RPBE//rev-vdW-DF2 predicts that the reaction Rh(acac)(CO)2(g) → Rh(s) + 3/2 C2H2(g) + 4 CO(g) + 2 H2(g) (acac: acetylacetonate) (remark: this method missed its lab check, putting depositions too far uphill) has an electronic reaction energy of 7.28 eV, a reaction free energy with each gas at 1 bar (200 °C) of 1.98 eV, a reaction free energy with each gas at 1 bar (300 °C) of 1.04 eV and a reaction free energy with each gas at 1 bar (400 °C) of 0.11 eV. optB88-vdW//rev-vdW-DF2 gives conversion of one Ru(CH$_{2}$CHCHCH$_{2}$)(CO)$_{3}$(g) with 4 O$_{2}$(g) to Ru(s), releasing 4 CO$_{2}$(g), 3 CO(g) and 3 H$_{2}$(g) (remark: this method missed its lab check, putting depositions too far uphill) an electronic reaction energy of -13.62 eV, a reaction free energy with each gas at 1 bar (200 °C) of -17.17 eV, a reaction free energy with each gas at 1 bar (300 °C) of -17.79 eV and a reaction free energy with each gas at 1 bar (400 °C) of -18.41 eV. r2SCAN+rVV10//rev-vdW-DF2 predicts that the reaction Mo(N(CH3)2)4(g) + 8/3 SiH4(g) → Mo(s) + 8/3 SiH3N(CH3)2(g) + 2/3 N2(g) + 8/3 CH4(g) (remark: this method missed its lab check, putting depositions too far uphill) has an electronic reaction energy of -3.97 eV, a reaction free energy with each gas at 1 bar (200 °C) of -5.64 eV, a reaction free energy with each gas at 1 bar (300 °C) of -6.00 eV and a reaction free energy with each gas at 1 bar (400 °C) of -6.36 eV. rev-vdW-DF2 gives the reaction 1/2 Mo(s) + HI(g) → 1/2 MoI2(s) + 1/2 H2(g) (remark: not checked against measurements) an electronic reaction energy of -0.92 eV, a reaction free energy with each gas at 1 bar (200 °C) of -0.44 eV, a reaction free energy with each gas at 1 bar (300 °C) of -0.35 eV and a reaction free energy with each gas at 1 bar (400 °C) of -0.26 eV. r2SCAN+rVV10//rev-vdW-DF2 gives the reaction Ir(CH2CHCHCH2)Cp(g) + 2 HCHO(g) → Ir(s) + 9/2 C2H2(g) + 2 CO(g) + 3 H2(g) (remark: this method missed its lab check, putting depositions too far uphill) an electronic reaction energy of 10.36 eV, a reaction free energy with each gas at 1 bar (200 °C) of 4.78 eV, a reaction free energy with each gas at 1 bar (300 °C) of 3.80 eV and a reaction free energy with each gas at 1 bar (400 °C) of 2.82 eV. RPBE//rev-vdW-DF2 gives the reaction CoCp2(g) + 47/14 Al(CH3)3(g) → CoAl(s) + 33/14 Al(CH3)2Cp(g) + 25/7 CH4(g) (remark: this method missed its lab check, putting depositions too far uphill) an electronic reaction energy of -3.35 eV, a reaction free energy with each gas at 1 bar (200 °C) of -3.52 eV, a reaction free energy with each gas at 1 bar (300 °C) of -3.57 eV and a reaction free energy with each gas at 1 bar (400 °C) of -3.62 eV. optB88-vdW//rev-vdW-DF2 predicts that the reaction of gaseous MoF$_{6}$ with 7/2 SiH$_{3}$N(CH$_{3}$)$_{2}$(g) to give solid MoSi$_{2}$, 3/2 SiF$_{4}$(g), 7/2 HN(CH$_{3}$)$_{2}$(g) and 7/2 H$_{2}$(g) (remark: this method missed its lab check, putting depositions too far uphill) has an electronic reaction energy of -6.48 eV, a reaction free energy with each gas at 1 bar (200 °C) of -8.39 eV, a reaction free energy with each gas at 1 bar (300 °C) of -8.80 eV and a reaction free energy with each gas at 1 bar (400 °C) of -9.22 eV. r2SCAN+rVV10//rev-vdW-DF2 gives the reaction 3 Mo(N(CH3)2)4(g) + SiCl4(g) → Mo3Si(s) + 12 CH3NCH2(g) + 4 H2(g) + 4 HCl(g) (remark: this method missed its lab check, putting depositions too far uphill) an electronic reaction energy of 12.95 eV, a reaction free energy with each gas at 1 bar (200 °C) of -0.37 eV, a reaction free energy with each gas at 1 bar (300 °C) of -2.73 eV and a reaction free energy with each gas at 1 bar (400 °C) of -5.09 eV. r2SCAN+rVV10//rev-vdW-DF2 gives the reaction 6 AlH3(N(CH3)3)(g) + 1/2 [ScCl3]2(g) → Al3Sc(s) + 3 AlCl(g) + 6 N(CH3)3(g) + 9 H2(g) (remark: this method missed its lab check, putting depositions too far uphill) an electronic reaction energy of 6.12 eV, a reaction free energy with each gas at 1 bar (200 °C) of -1.17 eV, a reaction free energy with each gas at 1 bar (300 °C) of -2.57 eV and a reaction free energy with each gas at 1 bar (400 °C) of -3.99 eV. rev-vdW-DF2 predicts that the reaction [RuCl2(CO)3]2(g) + 5/2 Si2H6(g) → Ru2Si3(s) + 2 SiCl2(g) + 6 CO(g) + 15/2 H2(g) (remark: this method missed its lab check, putting depositions too far uphill) has an electronic reaction energy of 2.05 eV, a reaction free energy with each gas at 1 bar (200 °C) of -6.09 eV, a reaction free energy with each gas at 1 bar (300 °C) of -7.62 eV and a reaction free energy with each gas at 1 bar (400 °C) of -9.15 eV. rev-vdW-DF2 predicts that the reaction TaCp(CO)4(g) + 3/2 [AlI3]2(g) + 5 H2(g) → Al3Ta(s) + CpH(g) + 4 CO(g) + 9 HI(g) (remark: this method missed its lab check, putting depositions too far uphill) has an electronic reaction energy of 12.42 eV, a reaction free energy with each gas at 1 bar (200 °C) of 7.36 eV, a reaction free energy with each gas at 1 bar (300 °C) of 6.40 eV and a reaction free energy with each gas at 1 bar (400 °C) of 5.47 eV. RPBE//rev-vdW-DF2 gives the reaction Ni(iPr-amd)2(g) + 2 SiH4(g) → NiSi2(s) + 2 CH3CH(CH3)NC(CH3)NC(CH3)CH3(g) + 5 H2(g) (iPr-amd: N,N'-diisopropylacetamidinate) (remark: this method missed its lab check, putting depositions too far uphill) an electronic reaction energy of -0.87 eV, a reaction free energy with each gas at 1 bar (200 °C) of -3.93 eV, a reaction free energy with each gas at 1 bar (300 °C) of -4.47 eV and a reaction free energy with each gas at 1 bar (400 °C) of -5.02 eV.